First-principles data

When Li4CdN2 in C2/m (+2.4% (0001) biaxial strain) is calculated with PBE0-1/3, the strong-absorption onset (α = 10 μm⁻¹) is 4.069 eV, the reflectance (589 nm) is 15.59 %, the RI at 589 nm is 2.305, the RI at 193 nm is 1.920 and the extinction coefficient at 193 nm is 1.238.
We ran HSE06 on Zn3InAlSe6 in R3 (+3% (0001) biaxial strain) and found that its strong-absorption onset (α = 10 μm⁻¹) is 3.586 eV, its reflectance (589 nm) is 19.18 %, its RI at 589 nm is 2.558, its extinction coefficient at 589 nm is 0.003, its RI at 193 nm is 2.296 and its extinction coefficient at 193 nm is 1.527.